Calculated properties

Formula	Symmetry	System	Method	Remark	Result	measured
Ac2SeSBr2	P-4m2	+0.5% biaxial strain in the (001) plane	r2SCAN+D3(BJ)	without LO-TO splitting	top optical phonon 216 cm⁻¹	-
MgB2C2	Pnnm	at 5 GPa	r²SCAN	without LO-TO splitting	top optical phonon 1189 cm⁻¹	-
ordered Ti0.25Hf0.25Zr0.5	P4/mmm, no. 123	-	r²SCAN	-	volume 22 Å³ per atom	-
zinc-blende MgS	-	-	r²SCAN	-	density 2.072 g/cm³; mean distance to the nearest neighbour 2.448 Å; lattice constant a 5.653 Å; mean distance from S to its 4 nearest neighbours 2.448 Å	a = 5.62 Å (zincblende); MgS (cubic, Fm-3m): density = 2.68 g/cm³ (298 K)
ordered ZnS0.4Se0.2Te0.4	R3m, no. 160	-	Stillinger-Weber (force field)	-	elastic constant C44 27.32 GPa; Poisson's ratio (Hill average) 0.335; longitudinal speed of sound in a polycrystal 5.327 km/s; transverse speed of sound in a polycrystal 2.653 km/s; elastic Debye temperature 307.5 K	-
KLiGeF6	P312, no. 149	-	PBEsol	-	lowest optical phonon at the zone centre (negative if imaginary) 87.52 cm⁻¹; mean electronic relative permittivity 1.923; long-wavelength refractive index (mean over directions) 1.387; birefringence (extraordinary less ordinary index) -0.016	-
In5NP2As2	R3m, no. 160	ε_biax = -0.8% in the (0001) plane	PBEsol	-	volume 24 Å³ per atom	-
CrB-type ZrSi	-	ε_biax = +3% in the (010) plane	WC	doubtful	mean Fermi velocity 3.864 10⁵ m/s	-